Simulation summary

Formula  Symmetry  Theory  Result
YMg2Co9  R-3m  r2SCAN meta-GGA  electrons per atom (filled shells, Y 4d) 2.5; band centre from the Fermi level (filled shells, Y 4d) -2.87 eV; electrons per atom (filled shells, Co 3d) 7.8; band centre from the Fermi level (filled shells, Co 3d) -2.71 eV
Ba2Pt8Ge  Amm2  r2SCAN meta-GGA  reflectance (450 nm) 54 %; reflectance (550 nm) 57 %; reflectance (633 nm) 59 %; reflectance (650 nm) 59 %
SrAg4Sn  F-43m  r2SCAN meta-GGA  nearest neighbours (Ag–Ag) 2.83 Å; nearest neighbours (Ag–Sn) 3.32 Å; nearest neighbours (Sr–Ag) 3.32 Å
WCrFeAl  F-43m  r2SCAN meta-GGA  nearest neighbours (Cr–Al) 2.57 Å; nearest neighbours (W–Cr) 2.57 Å; nearest neighbours (W–Fe) 2.57 Å
FrV2Cl8  C2/m  r2SCAN+U+rVV10  formation energy -1.47 eV/atom
Pd4InGe  Pnma  r2SCAN meta-GGA  mean Bader basin volume (Pd) 17.1 Å³; mean Bader basin volume (In) 15.7 Å³; mean Bader basin volume (Ge) 12.3 Å³
Ca2Ag3AsO6  C2/m  r2SCAN meta-GGA  quadrupole coupling size (As) 2.18 MHz; highest NQR line (As) 1.21 MHz
NaTlNpCl5  C2/c  r2SCAN+rVV10  sizes of spin moments (with spin-orbit coupling, Np) 3.55 μB; net spin moment (with spin-orbit coupling) 3.88 μB per formula unit